r²SCAN run on NaTaN2 [Pna21] finished: ρ_calc = 6.20 g/cm3, formation energy ΔEcp relative to the most competing phases = 7 meV atom⁻¹, cohesive energy of the solid = 5.76 eV/atom
r²SCAN run on La2CdAs2P2 [P-1] finished: ρ_calc = 5.62 g/cm3, cohesive energy of the solid = 4.11 eV/atom
GGA-PBEsol run on TiRe [Pm-3m] finished: ρ_calc = 13.26 g/cm3, formation energy ΔEcp relative to the most competing phases = 36 meV atom⁻¹, DOS(EF) = 0.67 per eV per atom
r²SCAN run on WGa3 [Immm] finished: ρ_calc = 10.83 g/cm3, cohesive energy of the solid = 3.97 eV/atom, DOS(EF) = 0.305 per eV per atom
SCAN run on HfWO4 [P21/c] finished: ρ_calc = 10.27 g/cm3, DOS(EF) = 0.09 per eV per atom
PBE0 run on Sr23HgZr4O32 [Amm2] finished: ρ_calc = 4.92 g/cm3, formation energy ΔEcp relative to the most competing phases = 29 meV atom⁻¹
r²SCAN run on Ni4PtB3 [I4/mcm] finished: ρ_calc = 10.35 g/cm3, formation energy ΔEcp relative to the most competing phases = 182 meV atom⁻¹, cohesive energy of the solid = 5.47 eV/atom, DOS(EF) = 0.57 per eV per atom
r2SCAN+rVV10 run on Hg11Cd9Te4S16 [P-4] finished: ρ_calc = 6.56 g/cm3, formation energy ΔEcp relative to the most competing phases = 33 meV atom⁻¹, cohesive energy of the solid = 2.42 eV/atom
r²SCAN run on Ta2V4O15 [P4/n] finished: ρ_calc = 5.04 g/cm3, formation energy ΔEcp relative to the most competing phases = 37 meV atom⁻¹, cohesive energy of the solid = 6.35 eV/atom
r2SCAN+rVV10 run on Hg4SnSe6 [C222] finished: ρ_calc = 7.25 g/cm3, formation energy ΔEcp relative to the most competing phases = 29 meV atom⁻¹, cohesive energy of the solid = 2.31 eV/atom
r²SCAN run on Cu2TiF6 [P42/mnm] finished: ρ_calc = 4.35 g/cm3, cohesive energy of the solid = 4.50 eV/atom
r²SCAN run on NaHf2NS2 [P-3m1] finished: ρ_calc = 7.80 g/cm3, formation energy ΔEcp relative to the most competing phases = 47 meV atom⁻¹, cohesive energy of the solid = 5.82 eV/atom, DOS(EF) = 0.12 per eV per atom